Formula & Symmetry & System & Theory & Remark & Result \\
\hline
monoclinic Sn₅GeSi₄ & Cm & neutral Ge-on-Si antisite (next to 4 Sn), calculated in a cell of 30 atoms & r2SCAN50 & - & calculated widest gap near the Fermi level 2.440 eV; calculated gap between filled and empty levels 2.440 eV \\
Fe3Pd5 & P4/mmm & - & HSEsol & - & density of states within about 0.2 eV of the Fermi level 0.441 states/eV per atom; spin polarisation near the Fermi level -55.99 %; largest spin moment on one atom 3.513 μB \\
trigonal In₂GaAs₂Sb & P-3m1 & - & vdW-DF2 & - & density of states within about 0.2 eV of the Fermi level 0.485 states/eV per atom \\
SrNiGe2 & Cmmm & (100) surface, 10.3 Å film & DFT-PBEsol & - & density of states within about 0.2 eV of the Fermi level 0.589 states/eV per atom \\
Ru3Ir2NiAl2 & P4/mmm & (110) surface, 5.8 Å film & DFT-r2SCAN & - & calculated band gap 0.00 eV \\
tetragonal Ti₃VMn₄ & P4/mmm & neutral vanadium-on-Ti antisite (site 1 of 2), 32-site supercell, all Δμ = 0 relative to the elemental phases & DFT-HSE06 & doubtful: it includes the strain energy of another functional's geometry & defect formation energy -0.48 eV \\
monoclinic Ga₃Al₂P₅ & C2 & substitutional Si on the P site (site 3 of 3), sublattice concentration 1/15 & optB86b-vdW & doubtful: it includes the strain energy of another functional's geometry & substitution energy 2.10 eV \\
rhombohedral Sr₂PdAl & R3m & - & PET-OMat-S (machine-learned potential) & without LO-TO splitting & top optical phonon 269 cm-1 \\
cubic MgScCu₄ & F-43m & neutral Sc-on-Mg antisite, 48-site supercell, all Δμ = 0 relative to the elemental phases & DFT-PBEsol & - & defect formation energy 0.23 eV \\
orthorhombic Ba₅Ca & Amm2 & - & DFT-HSE06 & doubtful: it includes the strain energy of another functional's geometry & energy of formation 0.03 eV/atom \\
Zr6Zn5In & Immm & (001) surface, 19.6 Å film & DFT-HSE06 & - & calculated band gap 0.00 eV \\
tetragonal Fe₄RhPd₄ (100) surface & I4/mmm & 7.9 Å thick film & DFT-HSE06 & - & calculated band gap 0.00 eV \\
tetragonal LaIrPdGa₂ (100) surface & P4/nmm & 8.5 Å thick film & DFT-r2SCAN & - & work function 3.79 eV \\
K2CaBr4 & - & (100) film, about 12 Å thick (on the ordered crystal's own axes), with I for the outermost Br & DFT-PBEsol & - & mean distance to the nearest neighbour 3.006 Å; height between the outermost atoms 10.66 Å; distance from a replaced site to the nearest atom of the rest of the film 3.084 Å \\
trigonal Ti₂N (10-10) surface & P-31m & 11.8 Å thick film & DFT-HSE06 & - & work function 3.10 eV \\
TiCo3Al2 & Cmmm & (010) surface, 12.2 Å film & BEEF-vdW & - & net moment 0.04 μB/atom \\